DFT results

Formula; Space group; Case; Functional; Electronic density of states near the Fermi level (within about 0.4 eV) [states/eV per atom]
Sc₃PdNi₂ intermetallic; P4/mmm, no. 123; substitutional Co impurity at the Ni site, 1/8 substitution; r2SCAN-L; 0.687